Simulation summary

compound	case	theory	remark	result
amorphous In-Ga oxide (In:Ga = 1:1)	O atom (bonded to 2 In and 1 Ga at 1.83 to 2.12 Å) (the lower in coupling of 2 such), defect-free, quenched sample 4	r²SCAN with semicore states	such values missed their lab check; a learned potential made the glass	quadrupole coupling C_Q of ¹⁷O 3.27 MHz
amorphous InGaZnO_x (In/Ga/Zn molar ratio 10/1/1)	O atom (bonded to 3 In; 2.89 Å from the defect) at interstitial H (charge +1; as a hydroxyl; nearest metals In at 2.5 Å, In at 2.6 Å, Zn at 2.8 Å, In at 3.1 Å and Ga at 3.3 Å)	HSE06 on r²SCAN geometries	such values missed their lab check; a learned potential made the glass	quadrupole coupling C_Q of ¹⁷O 4.70 MHz
amorphous InGaZnO_x (In/Ga/Zn molar ratio 1/4/1)	O atom (bonded to 2 Ga and 1 Zn; 3.60 Å from the defect) at an O vacancy (charge 0; the missing O was bonded to 1 In and 1 Ga; nearest metals Ga at 1.6 Å, In at 1.7 Å, Ga at 2.8 Å, Zn at 3.0 Å and Ga at 3.7 Å)	LAK on r²SCAN geometries	such values missed their lab check; a learned potential made the glass	quadrupole coupling C_Q of ¹⁷O -3.56 MHz
amorphous In-Ga-Zn oxide (In:Ga:Zn = 2:2:1)	O atom (bonded to 2 In and 1 Ga; 3.84 Å from the defect) at interstitial H (charge -1; as a hydroxyl; nearest metals Ga at 2.7 Å, Zn at 2.7 Å, In at 2.9 Å, In at 2.9 Å and In at 3.1 Å)	r²SCAN	such values missed their lab check; a learned potential made the glass; metals trap two of the electrons, and in HSE06 such forms are almost never as stable as charge +1	quadrupole coupling C_Q of ¹⁷O 5.08 MHz; field-gradient asymmetry η 0.53
InGaZnO$_4$ in the amorphous phase	O atom (bonded to 1 In and 2 Ga; 3.12 Å from the defect) at interstitial H (charge -1; as H on metal; nearest metals In at 1.8 Å, Zn at 2.0 Å, Ga at 2.9 Å, Ga at 3.0 Å and Ga at 3.2 Å)	HSE06 on r²SCAN geometries	such values missed their lab check; a learned potential made the glass; usually not the lowest form at this charge; includes a lasting rearrangement of the glass	quadrupole coupling C_Q of ¹⁷O 6.11 MHz
amorphous InGaZnO_x (In/Ga/Zn molar ratio 2/1/2)	O atom (bonded to 2 In and 1 Zn; to 2 In and 2 Zn without the defect; 3.66 Å from the defect) at interstitial H (charge +1; as a hydroxyl; nearest metals In at 2.5 Å, Zn at 2.7 Å, In at 2.8 Å, Ga at 2.9 Å and In at 3.1 Å)	r²SCAN	such values missed their lab check; a learned potential made the glass	quadrupole coupling C_Q of ¹⁷O 4.87 MHz; field-gradient asymmetry η 0.34
amorphous InGaZnO_x (In/Ga/Zn molar ratio 1/1/2)	O atom (bonded to 1 In, 1 Ga and 1 Zn at 1.84 to 2.08 Å), pristine, quenched model 4	HSE06 on r²SCAN geometries	such values missed their lab check; a learned potential made the glass	quadrupole coupling C_Q of ¹⁷O 4.18 MHz
amorphous InGaZnO_x (In/Ga/Zn molar ratio 2/1/1)	O atom (bonded to 1 In, 1 Ga and 1 Zn; 3.21 Å from the defect) at interstitial H (charge +1; as a hydroxyl; nearest metals Zn at 2.4 Å, Ga at 2.5 Å, In at 2.7 Å, Zn at 2.8 Å and Ga at 3.1 Å)	LAK on r²SCAN geometries	such values missed their lab check; a learned potential made the glass	quadrupole coupling C_Q of ¹⁷O 4.96 MHz
amorphous InGaZnO_x (In/Ga/Zn molar ratio 1/2/1)	O atom (bonded to 2 In, 1 Ga and 1 Zn; 3.20 Å from the defect) at an O vacancy holding one H (charge -1; as H on metal; the missing O was bonded to 2 In and 1 Ga; nearest metals Ga at 1.6 Å, In at 1.9 Å, In at 2.3 Å, In at 3.2 Å and Zn at 3.3 Å)	r²SCAN	such values missed their lab check; a learned potential made the glass; metals trap two of the electrons, and in HSE06 such forms are almost never as stable as charge +1	quadrupole coupling C_Q of ¹⁷O 3.37 MHz; field-gradient asymmetry η 0.57
amorphous In-Ga oxide (In:Ga = 1:2)	O atom (bonded to 2 In and 2 Ga; 2.78 Å from the defect) at an O vacancy (charge +2; the missing O was bonded to 2 In and 2 Ga; nearest metals In at 2.1 Å, Ga at 2.4 Å, Ga at 2.5 Å, In at 2.5 Å and Ga at 3.6 Å)	r²SCAN	such values missed their lab check; a learned potential made the glass	quadrupole coupling C_Q of ¹⁷O 3.96 MHz; field-gradient asymmetry η 0.39
amorphous In-Zn oxide (In:Zn = 1:1)	O atom (bonded to 4 In; 3.70 Å from the defect) at an O vacancy (charge 0; the missing O was bonded to 3 In and 1 Zn; nearest metals Zn at 1.9 Å, In at 2.1 Å, In at 2.2 Å, In at 2.7 Å and Zn at 3.3 Å)	HSE06 on r²SCAN geometries	such values missed their lab check; a learned potential made the glass; the structure isn't a minimum in HSE06; it may ionize in a larger cell	quadrupole coupling C_Q of ¹⁷O 6.48 MHz
non-crystalline In-Ga oxide of metal composition In:Ga = 1:5	O atom (bonded to 1 In and 2 Ga; 3.58 Å from the defect) at an O vacancy holding one H (charge +1; as H on metal; the missing O was bonded to 3 Ga; nearest metals Ga at 1.9 Å, Ga at 2.1 Å, Ga at 2.3 Å, In at 3.0 Å and Ga at 3.4 Å)	LAK on r²SCAN geometries	such values missed their lab check; a learned potential made the glass	quadrupole coupling C_Q of ¹⁷O 4.49 MHz
amorphous In-Ga-Zn oxide (In:Ga:Zn = 1:3:2)	O atom (bonded to 1 In and 3 Zn at 1.92 to 2.20 Å), defect-free, quenched sample 1	LAK on r²SCAN geometries	such values missed their lab check; a learned potential made the glass	quadrupole coupling C_Q of ¹⁷O 2.01 MHz
amorphous In-Ga-Zn oxide (In:Ga:Zn = 4:2:3)	O atom (bonded to 3 In and 1 Ga; to 2 In and 1 Ga without the defect; 2.97 Å from the defect) at interstitial H (charge +1; as a hydroxyl; nearest metals Zn at 2.4 Å, In at 2.5 Å, Zn at 2.6 Å, In at 2.7 Å and Ga at 3.0 Å)	r²SCAN	such values missed their lab check; a learned potential made the glass	quadrupole coupling C_Q of ¹⁷O -2.02 MHz; field-gradient asymmetry η 0.77
Ga$_2$O$_3$ in the amorphous phase	O atom (bonded to 3 Ga; 1.85 Å from the defect) at interstitial H (charge -1; as a hydroxyl; nearest metals Ga at 2.4 Å, Ga at 2.5 Å, Ga at 2.5 Å, Ga at 2.6 Å and Ga at 2.9 Å)	LAK on r²SCAN geometries	such values missed their lab check; a learned potential made the glass; metals trap two of the electrons, and in HSE06 such forms are almost never as stable as charge +1	quadrupole coupling C_Q of ¹⁷O 3.92 MHz
In$_2$O$_3$ in the amorphous phase	O atom (bonded to 4 In; to 3 In without the defect; 3.97 Å from the defect) at interstitial H (charge -1; as a hydroxyl; nearest metals In at 2.6 Å, In at 2.7 Å, In at 2.8 Å, In at 2.8 Å and In at 3.1 Å)	r²SCAN	such values missed their lab check; a learned potential made the glass; it may ionize in a larger cell; metals trap two of the electrons, and in HSE06 such forms are almost never as stable as charge +1; includes a lasting rearrangement of the glass	quadrupole coupling C_Q of ¹⁷O 1.37 MHz; field-gradient asymmetry η 0.79
amorphous In-Zn oxide (In:Zn = 1:5)	O atom (bonded to 2 In and 2 Zn; 3.07 Å from the defect) at an O vacancy holding one H (charge +1; as H on metal; the missing O was bonded to 3 In; nearest metals In at 2.1 Å, In at 2.2 Å, In at 2.9 Å, In at 3.5 Å and Zn at 3.6 Å)	HSE06 on r²SCAN geometries	such values missed their lab check; a learned potential made the glass	quadrupole coupling C_Q of ¹⁷O -3.53 MHz
amorphous InGaZnO_x (In/Ga/Zn molar ratio 5/1/3)	O atom (bonded to 4 In; 3.11 Å from the defect) at interstitial H (charge +1; as a hydroxyl; nearest metals Zn at 2.4 Å, In at 2.6 Å, Ga at 2.6 Å, In at 2.8 Å and In at 3.1 Å)	HSE06 on r²SCAN geometries	such values missed their lab check; a learned potential made the glass	quadrupole coupling C_Q of ¹⁷O -2.94 MHz
non-crystalline Ga-Zn oxide of metal composition Ga:Zn = 1:2	O atom (bonded to 2 Ga and 1 Zn at 1.86 to 1.93 Å), pristine, quenched model 1	r²SCAN	such values missed their lab check; a learned potential made the glass	quadrupole coupling C_Q of ¹⁷O 5.72 MHz; field-gradient asymmetry η 0.19
non-crystalline Ga-Zn oxide of metal composition Ga:Zn = 2:1	O atom (of a hydroxyl; neighbours Ga at 2.10 Å (which has 5 O), Ga at 2.10 Å (3 O), Ga at 2.13 Å (5 O); H at 1.010 Å; 1.01 Å from the defect) at interstitial H (charge -1; as a hydroxyl; nearest metals Ga at 2.4 Å, Ga at 2.4 Å, Ga at 2.5 Å, Ga at 2.5 Å and Ga at 2.6 Å)	r²SCAN	such values missed their lab check; a learned potential made the glass; metals trap two of the electrons, and in HSE06 such forms are almost never as stable as charge +1	quadrupole coupling C_Q of ¹⁷O -2.80 MHz; field-gradient asymmetry η 0.67
amorphous Ga-Zn oxide (Ga:Zn = 1:1)	O atom (bonded to 2 Ga and 1 Zn; 3.44 Å from the defect) at interstitial H (charge +1; as a hydroxyl; nearest metals Ga at 2.4 Å, Ga at 2.4 Å, Ga at 2.9 Å, Ga at 3.1 Å and Ga at 3.7 Å)	r²SCAN	such values missed their lab check; a learned potential made the glass	quadrupole coupling C_Q of ¹⁷O 5.33 MHz; field-gradient asymmetry η 0.48
amorphous Ga-Zn oxide (Ga:Zn = 1:5)	O atom (bonded to 3 Zn; 2.10 Å from the defect) at interstitial H (charge -1; as a hydroxyl; nearest metals Zn at 2.5 Å, Zn at 2.6 Å, Zn at 2.7 Å, Zn at 3.0 Å and Zn at 3.0 Å)	LAK on r²SCAN geometries	such values missed their lab check; a learned potential made the glass; it may ionize in a larger cell; metals trap two of the electrons, and in HSE06 such forms are almost never as stable as charge +1	quadrupole coupling C_Q of ¹⁷O 1.76 MHz
amorphous InGaZnO_x (In/Ga/Zn molar ratio 3/1/2)	O atom (bonded to 1 In, 1 Ga and 2 Zn at 1.88 to 2.32 Å), pristine, quenched model 4	r²SCAN with semicore states	such values missed their lab check; a learned potential made the glass	quadrupole coupling C_Q of ¹⁷O -2.48 MHz
non-crystalline In-Ga oxide of metal composition In:Ga = 2:1	O atom (bonded to 2 In and 1 Ga at 1.85 to 2.25 Å), pristine, quenched model 2	HSE06 on r²SCAN geometries	such values missed their lab check; a learned potential made the glass	quadrupole coupling C_Q of ¹⁷O -2.46 MHz
amorphous InGaZnO_x (In/Ga/Zn molar ratio 1/1/4)	O atom (bonded to 1 In and 3 Zn at 1.95 to 2.12 Å), pristine, quenched model 3	HSE06 on r²SCAN geometries	such values missed their lab check; a learned potential made the glass	quadrupole coupling C_Q of ¹⁷O 1.57 MHz
amorphous In-Ga-Zn oxide (In:Ga:Zn = 1:3:6)	O atom (bonded to 1 Ga and 2 Zn; 2.69 Å from the defect) at an O vacancy holding one H (charge +1; as H on metal; the missing O was bonded to 1 Ga and 2 Zn; nearest metals Ga at 1.8 Å, Zn at 1.9 Å, Zn at 2.3 Å, Zn at 2.6 Å and Ga at 3.3 Å)	LAK on r²SCAN geometries	such values missed their lab check; a learned potential made the glass	quadrupole coupling C_Q of ¹⁷O 3.58 MHz
amorphous In-Ga oxide (In:Ga = 3:1)	O atom (bonded to 4 In; 2.93 Å from the defect) at an O vacancy holding one H (charge +1; as H on metal; the missing O was bonded to 4 In; nearest metals In at 2.0 Å, In at 2.4 Å, In at 2.5 Å, In at 2.6 Å and In at 3.2 Å)	r²SCAN	such values missed their lab check; a learned potential made the glass	quadrupole coupling C_Q of ¹⁷O 2.60 MHz; field-gradient asymmetry η 0.35